Within r2SCAN+rVV10, MgBe2Te3 (magnesium beryllium telluride) in Cmc2_1 is found to have an atomic volume of 26 Å3/atom.
The (100) surface of Th4Os3 in I-43d was studied in DFT-r2SCAN (remark: perhaps lowered by a distortion), where its surface energy σ equals 1.3 J m⁻².
Within r2SCAN+rVV10, Al7As5S3 in Pmc2_1 is found to have a net magnetic moment μ of 0.0 μB/atom.
Within r2SCAN+rVV10, Zn3Al2Sn3As8 (zinc aluminum tin arsenide) in I-43m is found to have an enthalpy of formation of -0.3 eV per atom.